Simulation summary

r2SCAN+rVV10 predicts that La3Ru2Ge4 (space group C2/m) has a modulus of rigidity of 42 GPa and an elastic modulus (E) of 109 GPa.
r2SCAN meta-GGA predicts that the (10-14) surface of Sc5N4 (space group R-3m) has a work function of 2.87 eV.
r2SCAN+rVV10 predicts that the (100) surface of Sc2SiTe (space group I41/amd) has a work function of 4.25 eV.
r2SCAN+U predicts that Ba2Sn3O8 (space group C2/m) has a modulus of rigidity of 37 GPa and an elastic modulus (E) of 100 GPa.
r2SCAN meta-GGA predicts that NbWNi6 (space group Pmm2) has a volume of 11.8 Å³ per atom.
r2SCAN+rVV10 gives the (301) facet of KRh4As12 (space group Im-3) a surface energy of 1.27 J/m2.
r2SCAN+rVV10 predicts that Ge has a ρ of 5.34 g/cc and a cohesive energy of 4.06 eV/atom. As measured, it has a density of 5.32 g/cm³ (fcc, 293 K) and a cohesive energy of 3.85 eV per atom (experimental).
HSE06 hybrid DFT predicts that SrSbO3 (space group P2_1/c) has a magnetization M of 0.00 μ_B/atom.
r2SCAN meta-GGA predicts that Ho4Tl5 (space group P6_3/mcm) (remark: 4f moments left out) has a magnetization M of 0.00 μ_B/atom.
r2SCANh predicts that ZnBeO2 (space group I-42d) has a magnetization M of 0.00 μ_B/atom.
HSE06, as a correction to r2SCAN predicts that the (110) surface of thortveitite-type Ca2As2O7 (space group C2/m) (remark: the crystal distorts in a learned potential) has an electron affinity χ calculated with HSE06 of 2.00 eV and an ionisation energy (IE) of the most stable crystal face calculated with HSE06 of 7.76 eV.
r2SCAN meta-GGA gives tetragonal LiYF4 a ΔHf of -4.06 eV/atom.
r2SCANh gives Ti15RuS32 (space group R-3m) (remark: the magnetic order is undecided) a largest local moment of 0.70 μB and a μ_0M_s of 0.02 T.
RPBE predicts that the (20-1) facet of Y3U2Ru4 (space group C2/m) has an E_ads(H) from RPBE of -0.81 eV, a CO adsorption energy using the revised PBE functional of Hammer, Hansen and Nørskov of -2.019 eV and a RPBE adsorption energy of H relative to that of CO of 1.21 eV.
HSE06 hybrid DFT gives Ti3SnO8 (space group Cmmm) a calculated minimum direct band gap of 3.36 eV.
G0W0@r2SCAN gives Hf2(CN2)N2 (space group P-3m1) (start: r²SCAN) a lowest direct Eg^QP (G0W0 from r2SCAN) of 4.05 eV and a r2SCAN-based G0W0 direct–fundamental gap difference of 0.29 eV.
r2SCAN meta-GGA gives La2Ir4ZnGe3 (space group P-4m2) a modulus of rigidity of 45 GPa and an elastic modulus (E) of 122 GPa.
r2SCAN+rVV10 gives PrAgAs2 (space group P4/nmm) a ΔHf of -0.90 eV/atom.
DFT (PBEsol) predicts that NbSiSb (space group P4/nmm) has a ΔHf of -0.52 eV/atom.
r2SCAN+U gives MnAsO4 (space group P2_1/c) a magnetization M of 0.67 μ_B/atom.
r2SCAN meta-GGA gives Nd2Co2Ga (space group Immm) a lowest antisite pair formation energy of -0.05 eV.
r2SCAN meta-GGA gives the (001) facet of Zr7Pd3 (space group P4/mmm) a surface energy of 1.68 J/m2.
r2SCAN meta-GGA predicts that Ti3Ru4Si (space group P4/mmm) has a volume of 13.8 Å³ per atom.
r2SCAN meta-GGA gives Ta3Tc (space group P4/mmm) a volume of 16.9 Å³ per atom.